Simulation summary

alpha-beryllium dibromide, -2.4% axial strain in the [001] direction / HSE06@PBE / theoretical E_g^dir: 6.664 eV
Hf4ZrC5 (space group R-3m), -1% biaxial strain in the (0001) plane / PBE / mean atomic volume: 12.5 Å^3/atom